Calculated properties

We ran DFT (PBE) on tetragonal LaSnP2 (P4/nmm) and found that its density is 5.06 g/cm³, its energy above competing phases is 146 meV/atom, its cohesive energy is 4.29 eV/atom and its states at Fermi level is 0.24 per eV per atom.
We ran hybrid DFT (HSE06) on Sr2Hf2Ta2O11 (P21/c) and found that its magnetic moment is 0.0 μB per atom.